ordered Ba0.5Ca0.5Mg4Y in P3m1 | revPBE (remark: doubtful: it includes the strain energy of another functional's geometry) | formation energy referenced to the P-6m2 phases of CaMg4Y and BaMg4Y 2.831 meV/atom